DFT results

We ran DFT-HSE06 on Ni<sub>6</sub>PdPtSi<sub>4</sub> [Pm, no. 6] (remark: doubtful: it includes the strain energy of another functional's geometry) and found that its formation energy is -0.62 eV per atom. We ran DFT-PBEsol on Cr<sub>4</sub>FeIr<sub>4</sub> [Imm2, no. 44] and found that its formation energy is -0.06 eV per atom. When MgIr2Sn2 [Pmmn] is calculated with optB88-vdW, the formation energy is -0.16 eV per atom. When Pd5ZnAl2 [Cmmm] is calculated with DFT-r2SCAN, the formation energy is -0.74 eV per atom. When Hf<sub>3</sub>Si<sub>2</sub> [P4/mbm, no. 127] is calculated with MS-B86bl, the formation energy is -0.77 eV per atom. We ran DFT-r2SCAN on AlAuMg<sub>2</sub>Te<sub>4</sub> [I-42m, no. 121] and found that its formation energy is -0.69 eV per atom. We ran DFT-PBEsol on Ga<sub>2</sub>Ru<sub>3</sub>V<sub>3</sub> [R3m, no. 160] and found that its formation energy is -0.37 eV per atom. We ran DFT-HSE06 on AgAlCu<sub>2</sub>Te<sub>4</sub> [I-42m, no. 121] and found that its formation energy is -0.24 eV per atom.